When WO3 (monoclinic, P21/c) is measured, the band gap is 2.8 eV. Within r2SCAN, tungsten(VI) oxide (P2$_1$/c, no. 14) is found to have a theoretical minimum vertical band gap of 2.223 eV.
BaMgSe$_2$O$_6$ (R$\bar{3}$, no. 148) was studied in HSE06, where its theoretical minimum vertical band gap equals 5.904 eV.